Computed values

- unsupported (100) nanosheet comprising 6 cationic layers of orthorhombic Pca21-Hf₀.₅Zr₀.₅O₂, polar axis c, Hf and Zr in alternate planes, with 2 HCl taken up on each face per 26 Å² cell: r²SCAN+rVV10 (remark: not checked against measurements) polar displacement at the film centre normalised to bulk, projected on the bulk polarisation direction 95 %, magnitude of the in-plane cation–anion polar displacement at the film center 0.273 Å, surface-normal component of the polar displacement at mid-thickness (cations vs. anions, toward the positive face) 0.006 Å
- unsupported (101) nanosheet comprising 8 cationic layers of orthorhombic Pca21-ZrO₂, polar axis c, 1×2 cell, with 1 × (OH⁻ added on the positive face and H⁺ added on the negative face) per 74 Å² cell: r²SCAN+rVV10 (remark: not checked against measurements) polar displacement at the film centre normalised to bulk, projected on the bulk polarisation direction 83 %, magnitude of the in-plane cation–anion polar displacement at the film center 0.189 Å, surface-normal component of the polar displacement at mid-thickness (cations vs. anions, toward the positive face) 0.151 Å
- unsupported (111) nanosheet comprising 5 cationic layers of orthorhombic Pca21-HfO₂, polar axis c, with 4 × (O replaced by NH) on each face per 45 Å² cell: r²SCAN+rVV10 (remark: not checked against measurements) polar displacement at the film centre normalised to bulk, projected on the bulk polarisation direction 74 %, magnitude of the in-plane cation–anion polar displacement at the film center 0.213 Å, surface-normal component of the polar displacement at mid-thickness (cations vs. anions, toward the positive face) 0.066 Å
- free-standing wz-GaN(112̄0) (bulk space group P6_3mc, thickness of 7 cation layers), bare: r²SCAN+rVV10 (remark: not checked against measurements) polar displacement at the film centre normalised to bulk, projected on the bulk polarisation direction 102 %, magnitude of the in-plane cation–anion polar displacement at the film center 0.653 Å, out-of-plane polar displacement of cations relative to anions at the film centre (magnitude) 0.000 Å
- free-standing wz-ZnO(112̄0) (bulk space group P6_3mc, thickness of 10 cation layers), bare: r²SCAN+rVV10 (remark: not checked against measurements) polar displacement at the film centre normalised to bulk, projected on the bulk polarisation direction 100 %, magnitude of the in-plane cation–anion polar displacement at the film center 0.624 Å, out-of-plane polar displacement of cations relative to anions at the film centre (magnitude) 0.000 Å